Q: What does r²SCAN+rVV10 give for rhombohedral aluminum carbide (R-3m)?
A: The elongation of the equilibrium shape is 1, the flatness of the equilibrium shape is 1.19, the share of the equilibrium shape on its main form of face is 59 %, the mean surface energy of the equilibrium shape is 1.676 J/m², the formation energy of a 5 nm particle is -0.055 eV per atom and the sphericity of the equilibrium shape is 0.85.

Q: What does r²SCAN+rVV10 give for the (001) EuNi2Sb2 surface (I4/mmm)?
A: The surface energy is 0.98 J/m2.